## Al<sub>2</sub>Cu (space group C2/m, monoclinic), (001) slab, 4.5 Å film
r²SCAN+rVV10 results
average DOS within approximately ±0.2 eV of the Fermi level: 0.430 states/eV per atom

## SnO (space group Pmn2<sub>1</sub>, orthorhombic), freestanding sheet, 3 layers
optB88-vdW results
ionization potential: 5.10 eV
measured: SnO (P4/nmm): ionisation energy 4.65 eV (film, p-type, measured in air, photoelectron spectroscopy in air)

## RuPdSi<sub>4</sub> (space group R-3m, rhombohedral), (11-20) slab, 8.1 Å film
MACE-MPA-0 (machine-learned potential) results
γ<sub>surf</sub>: 1.11 J/m2

## HfZrRu<sub>2</sub>Sb<sub>2</sub> (space group R3m, rhombohedral), (11-20) slab, 8.8 Å film
PBE results
average DOS within approximately ±0.2 eV of the Fermi level: 0.827 states/eV per atom

## ScInAl<sub>2</sub>N<sub>4</sub> (space group P3m1, trigonal), (11-20) slab, 8.3 Å film
r2SCAN results
electron affinity (EA): 3.14 eV

## PbSn<sub>2</sub>SSe<sub>2</sub> (space group P-3m1, trigonal), (10-10) slab, 3.6 Å film
HSE06 results
ionization potential: 4.79 eV

## Si<sub>3</sub>Ge (space group Cc, monoclinic), (010) slab, 6.7 Å film, hydrogen-capped
PET-OMAD-S (machine-learned potential) results
surface energy referenced to the bulk and molecular H<sub>2</sub>: 0.152 J/m2

## In2Ga3Sb5 (space group Imm2), (100) surface, 6.7 Å film
PBEsol results
remark: doubtful: the gap is so narrow that the bands may be crossed or inverted
theoretical smallest direct gap: 0.311 eV
measured: bulk Ga0.6In0.4Sb (alloy, F-43m): band gap 0.4 eV (polycrystal, 300 K, electrical and optical)

## TaNb<sub>3</sub>N<sub>4</sub> (space group Pmm2, orthorhombic), neutral missing nitrogen atom (v<sub>N</sub>) (next to 5 Nb and 1 Ta), 32-atom cell
LDA results
average DOS within approximately ±0.4 eV of the Fermi level: 0.295 states/eV per atom

## AgAlCl<sub>4</sub> (space group C2/m, monoclinic), freestanding sheet, 1 layer
PBE+D3(BJ) results
harmonic mean of the directional hole effective masses: 2.242 m_0

## CoNiB (space group Ima2, orthorhombic)
PBE results
average DOS within approximately ±0.2 eV of the Fermi level: 1.025 states/eV per atom
spin polarization near E<sub>F</sub>: -38.70 %
largest single-site spin moment (m<sub>max</sub>): 0.458 μ_B

## CrB-type ThIr, zinc atom occupying an iridium lattice site (Zn<sub>Ir</sub>), 1 in 12
r2SCAN results
lattice parameter a: 3.923 Å
cell parameter along the b axis: 11.41 Å
c lattice constant: 4.229 Å
⟨d⟩ from the doped site to its 9 NNs: 3.061 Å
per-atom volume change ΔV/V<sub>0</sub>: 0.877 %

## Fe3Al (space group Fm-3m), (110) surface, 8.0 Å film
LDA results
remark: doubtful: it includes the strain energy of another functional's geometry
γ<sub>surf</sub>: 2.86 J/m2

## Sr2CuO4 (space group I4/mmm)
PBE+D3(BJ) results
remark: doubtful
average DOS within approximately ±0.2 eV of the Fermi level: 0.426 states/eV per atom

## GeSi<sub>5</sub>N<sub>8</sub> (space group I-4, tetragonal), neutral missing nitrogen atom (v<sub>N</sub>) (next to 1 Ge and 2 Si), 28-atom cell
PBE results
net spin magnetisation per cell: 1 μ_B
largest single-site spin moment (m<sub>max</sub>): 0.164 μ_B

## Si<sub>5</sub>CGe<sub>4</sub> (space group R3m, rhombohedral), (11-20) slab, 7.5 Å film
PBEsol results
γ<sub>surf</sub>: 0.94 J/m2